bixbyite In2O3 in Ia-3, Zn on In's site, C2-symmetric In site, charge +3, 2 unpaired electrons, no free-carrier scattering, 1e20 defects/cm³ by HSE06 (partly with r2SCAN force constants) + T-matrix and Boltzmann transport (remark: the same calculation in r2SCAN missed its lab check on dopants that give free carriers; the defect's scattering is probably a little low; leaves out scattering by the defect's spin or reorientation; rough, as an atom is too loosely held to be harmonic) → κ_lat at room temperature with the defect modeled as a pure force-constant perturbation 8.49 W/m·K
zinc-blende BP in F-43m, tungsten interstitial (W_i), neutral, defect concentration 1 × 10²⁰ cm⁻³ by r2SCAN + T-matrix and Boltzmann transport (remark: this method missed its lab check; rough, as a distortion around the defect is nearly unstable; its structure depends on the supercell's size) → lattice thermal conductivity κ_L at room temperature for a boundary mean free path of 20 nm 19.9 W/m·K, lattice thermal conductivity κ_L at room temperature for a boundary mean free path of 100 nm 32.5 W/m·K, lattice thermal conductivity κ_L at room temperature for a boundary mean free path of 1000 nm 40.6 W/m·K
zinc-blende GeSi in F-43m, gold-on-silicon substitution (Au_Si), modeled as ordered, q = +1 defects at 1E20/cm³, no phonon scattering by electrons or holes by HSE06 (partly with r2SCAN force constants) + T-matrix and Boltzmann transport (remark: the same calculation in r2SCAN missed its lab check on dopants that give free carriers; rough, as its electronic state depends on the k-points; the real, disordered material conducts heat much less well; rough, as an atom is too loosely held to be harmonic; the force constants are rough) → κ_L (300 K, defect mass perturbation only) 43.4 W/m·K, κ_lat at room temperature with the defect modeled as a pure force-constant perturbation 22.1 W/m·K
ZnO, gold-on-zinc substitution (Au_Zn), q = +1, Au relaxed off-site, no electron–phonon scattering, defect density 1e20 cm⁻³, isotropic average by HSE06 (partly with r2SCAN force constants) + T-matrix and Boltzmann transport (remark: the same calculation in r2SCAN missed its lab check on dopants that give free carriers) → κ_L (300 K, defect mass perturbation only) 33.2 W/m·K
cubic C in Fd-3m, bismuth on a lattice site (Bi_C), charge-neutral paramagnetic centers with 1 unpaired electron, N_def = 1×10^20 cm^-3 by r2SCAN + T-matrix and Boltzmann transport (remark: this method missed its lab check; leaves out scattering by the defect's spin or reorientation) → lattice thermal conductivity κ_L at room temperature for a boundary mean free path of 20 nm 59.7 W/m·K, lattice thermal conductivity κ_L at room temperature for a boundary mean free path of 100 nm 152 W/m·K, lattice thermal conductivity κ_L at room temperature for a boundary mean free path of 1000 nm 259 W/m·K
ZnTe, fluorine-on-tellurium substitution (F_Te), charge state +1, off-center F, free-carrier scattering neglected, defect concentration 1×10²⁰ cm⁻³ by r2SCAN + T-matrix and Boltzmann transport (remark: this method missed its lab check on dopants that give free carriers; the defect's scattering is probably a little low) → κ_lat at room temperature with the defect modeled as a pure force-constant perturbation 6.57 W/m·K
4H-SiC, iron-on-carbon substitution (Fe_C), 4H, C(k) site, q = +1, 1 unpaired electron, off-site Fe resembling an interstitial next to a vacancy, phonon scattering by free carriers neglected, 1e20 defects/cm³, orientationally averaged by PBEsol (partly with r2SCAN force constants) + T-matrix and Boltzmann transport (remark: the same calculation in r2SCAN missed its lab check on dopants that give free carriers; the defect's scattering is probably a little low; leaves out scattering by the defect's spin or reorientation; may not be converged in the phonon mesh; from a small supercell, whose images affect the defect strongly) → lattice thermal conductivity κ_L at room temperature for a boundary mean free path of 20 nm 21.5 W/m·K, lattice thermal conductivity κ_L at room temperature for a boundary mean free path of 100 nm 39.2 W/m·K, lattice thermal conductivity κ_L at room temperature for a boundary mean free path of 1000 nm 57.9 W/m·K
rhombohedral ZnInGaO4 in R3m, antimony-on-zinc substitution (Sb_Zn), ordered model, q = +2, 1 unpaired electron(s), no phonon–free-carrier scattering, 1×10²⁰ cm⁻³ defects, direction-averaged by PBEsol (partly with r2SCAN force constants) + T-matrix and Boltzmann transport (remark: the same calculation in r2SCAN missed its lab check on dopants that give free carriers; the defect's scattering is probably a little low; leaves out scattering by the defect's spin or reorientation; the real, disordered material conducts heat much less well) → lattice thermal conductivity κ_L at room temperature for a boundary mean free path of 20 nm 4.37 W/m·K, lattice thermal conductivity κ_L at room temperature for a boundary mean free path of 100 nm 6.77 W/m·K, lattice thermal conductivity κ_L at room temperature for a boundary mean free path of 1000 nm 10.5 W/m·K
rutile GeO2 in P42/mnm, magnesium interstitial (Mg_i), +2 charge state, 1 × 10²⁰ defects per cm³, excluding scattering by free carriers, isotropic average by HSE06 (partly with r2SCAN force constants) + T-matrix and Boltzmann transport (remark: the same calculation in r2SCAN missed its lab check on dopants that give free carriers; the defect's scattering is probably a little low) → κ_lat at room temperature with defect-induced IFC changes alone (defect mass set to zero) 33.6 W/m·K
zinc-blende ZnSe in F-43m, As on Zn's site, charge +1, no free-carrier scattering, 1e20 defects/cm³ by PBEsol (partly with r2SCAN force constants) + T-matrix and Boltzmann transport (remark: the same calculation in r2SCAN missed its lab check on dopants that give free carriers; the defect's scattering is probably a little low; from a small supercell, whose images affect the defect strongly) → lattice thermal conductivity κ_L at room temperature for a boundary mean free path of 20 nm 3.13 W/m·K, lattice thermal conductivity κ_L at room temperature for a boundary mean free path of 100 nm 5.49 W/m·K, lattice thermal conductivity κ_L at room temperature for a boundary mean free path of 1000 nm 8.43 W/m·K
AlN, cobalt-on-aluminum substitution (Co_Al), +2 charge state, 1 × 10²⁰ defects per cm³, excluding scattering by free carriers, isotropic average by PBEsol (partly with r2SCAN force constants) + T-matrix and Boltzmann transport (remark: the same calculation in r2SCAN missed its lab check on dopants that give free carriers; from a small supercell, whose images affect the defect strongly) → κ_L (300 K, defect mass perturbation only) 200 W/m·K
diamond cubic Si in Fd-3m, Se on Si's site, neutral, 1e20 defects/cm³ by r2SCAN + T-matrix and Boltzmann transport (remark: this method missed its lab check; rough, as its electronic state depends on the k-points; sensitive to a small gap between the defect's levels) → lattice thermal conductivity κ_L at room temperature for a boundary mean free path of 20 nm 12.4 W/m·K, lattice thermal conductivity κ_L at room temperature for a boundary mean free path of 100 nm 21.5 W/m·K, lattice thermal conductivity κ_L at room temperature for a boundary mean free path of 1000 nm 32.2 W/m·K